Computed values

formula  space group  method  result
BaRu(BO$_{3}$)$_{2}$  R$\bar{3}$c, rhombohedral  r²SCAN  gap slope with pressure -8.0 meV/GPa; calculated gap slope with log volume 0.76 eV; calculated least direct gap slope with log volume 0.04 eV; log moment slope with log volume 0.05; hydrostatic bulk modulus 95.4 GPa
potassium tin sulfide K$_{2}$SnS$_{3}$  P$\bar{1}$, triclinic  r2SCAN+rVV10  gap slope with pressure 19.1 meV/GPa; calculated gap slope with log volume -0.36 eV; calculated least direct gap slope with log volume -0.16 eV; hydrostatic bulk modulus 19.0 GPa